Compound & Space group & Functional & Heat of formation [eV/atom] \\
\hline
RbCu2VTe4 & Ama2 & r2SCAN & -0.5 \\
Ga6W11Te6S22 & P-6, #174 & r²SCAN+rVV10 & -0.7 \\
Al3VO6 & R3, #146 & r²SCAN+U & -3.1 \\
LiAlGe2Si7As2 & R3m & r2SCAN & -0.2 \\
ordered AgGa0.5Al0.5Te2 & I-42m, #121 & r²SCAN+rVV10 & -0.3 \\
FeCoPt & Imma & r2SCAN & -0.2 \\
ScGaAl2 & P4/mmm, #123 & r2SCAN & -0.5 \\
Li3Mg2Pt3CdBi3 & I-4m2, #119 & r2SCAN & -0.4 \\